The (010) surface of Nb3B3C (space group Cmcm) (ending in Nb over B and, on the other side, ending in NbC over NbC) was studied in r2SCAN, where its average surface formation energy equals 2.32 J m⁻² and its isotropic part of the mean tensile surface stress equals 4.0 N/m.
a (010)-oriented AgAlSeS surface (space group Cc, no. 9) (S termination above Al, from the bulk band edges) was studied in HSE06, where its EA equals 3.9 eV.
The (001) surface of ZnIn2SeS3 (space group P2/m) (ending in Se over S) was studied in r2SCAN+rVV10, where its γ_surf equals 0.1 J m⁻².
Within r2SCAN+rVV10, an isolated Ca solute atom in palladium ditelluride (space group P-3m1, no. 164) (remark: it replaces Te; with a chemical potential of -0.3 eV for the replaced atom) is found to have a dissolution energy from the elemental solute of -2.11 eV.